Calculated properties

Calculations on Mo(CO)6 adsorbed on a full inhibitor layer of butylphosphonic acid (bound by BuPO3H2 → PC4H10O3* + ½ H2; 5.4 per nm²), less one molecule per cell, on W (110), bare (lateral cell area 1.48 nm², under 10 Pa of gas) with transition-state theory on rev-vdW-DF2//r2SCAN+rVV10 (remark: not checked against measurements; the reference layer relaxed to a lower form; with estimated vibrations) yield a log10 of the equilibrium fractional coverage by the intact molecule, ignoring reactions (250 °C) of -9.1.